Cs3KS2 (space group P-4m2, #115), neutral Cs on the K site, 24-atom host supercell, chemical potentials taken from the elemental phases | HSE (remark: doubtful: it includes the strain energy of another functional's geometry) | energy of formation -0.05 eV
Zn4S3Te (space group P-4m2, #115), neutral Zn on the Te site, 32-atom host supercell, chemical potentials taken from the elemental phases | MACE-MPA-0 (machine-learned potential) | energy of formation 2.22 eV
baryte (BaSO4), neutral S-site vacancy, 48-atom host supercell, chemical potentials taken from the elemental phases | OFR2 (remark: doubtful: it includes the strain energy of another functional's geometry) | energy of formation 12.46 eV
Hf2GeSb (space group R3m), neutral N interstitial, 28-atom cell, from the pure elements | PET-OMat-S (machine-learned potential) | energy of formation -0.57 eV